## Ga₃AsP₂O₁₂ (space group C2), (100)-plane biaxial strain: -0.8%
r²SCAN results
remark: without LO-TO splitting
highest phonon wavenumber at q = 0 (without LO–TO splitting): 1185 1/cm